According to r²SCANh, PbSiO3 (space group Pmmn) (on the lattice of PbCO3) has a calculated band gap of 4.70 eV.
According to HSE, Hg3ZnS4 (space group P-43m) (atomic ordering with P-42m symmetry) has an energy relative to the P-43m order of 0.000 meV/atom.
According to PET-OMat-S (machine-learned potential), HfWO5 (space group Pm) has a bulk modulus of 150 GPa.
At the MACE-MPA-0 (machine-learned potential) level, TaNi6As (space group P4/mmm) shows a lowest optical phonon at the zone centre (negative if imaginary) of 93.61 cm⁻¹.
At the rSCAN level, PtTe (space group P63/mmc) shows a density of states within about 0.2 eV of the Fermi level of 0.525 states/eV per atom and a mean Fermi velocity of 6.717 10⁵ m/s.
According to rigid-ion Morse (force field), SrCaSn2O6 (space group Pmn21) has a lowest optical phonon at the zone centre (negative if imaginary) of 96.43 cm⁻¹.
At the GGA-PBEsol level, NiAgB2F8 (space group P-3m1) shows a density of states within about 0.4 eV of the Fermi level of 0.282 states/eV per atom, a spin polarisation near the Fermi level of -83.51 % and a largest spin moment on one atom of 1.085 μB.
According to SevenNet-l3i5 (machine-learned potential), Cu4Rh (space group I4/m) has a volume of 12.4 Å³/atom.
According to r²SCAN, NbRuFeIn (space group F-43m) (+3% biaxial strain parallel to (001)) has a calculated band gap of 0.00 eV.
At the r²SCAN+SOC level, C8H32B6CrO2 (space group P21/c) (pressurized to 1.5 GPa) (remark: not the ground state; doubtful: the cells may be in different spin or electronic states, so their differences needn't come from the stated change) shows a calculated band gap of 1.53 eV.
According to MACE-MPA-0 (machine-learned potential), ZnPbSn2O6 (space group R3) has a volume of 13.1 Å³/atom.
According to r²SCAN+rVV10, Y3Co7Cu2 (space group R-3m) (at the lattice parameters of Y3Co7Pt2) has a density of states within about 0.4 eV of the Fermi level of 0.762 states/eV per atom, a spin polarisation near the Fermi level of -47.08 % and a largest spin moment on one atom of 1.699 μB.
At the PET-OMat-S (machine-learned potential) level, CeY3Rh4P4 (space group C2) shows a volume of 18.9 Å³/atom.
According to r²SCAN, CsRbZnFeH6 (space group P3m1) has a volume of 14.8 Å³/atom.
According to HSE, MgCu3S2Se2 (space group R3m) has a calculated band gap of 0.00 eV.
According to PET-OMat-S (machine-learned potential), Fe2Pd3Pt2Ni (space group Amm2) has a volume of 14.1 Å³/atom.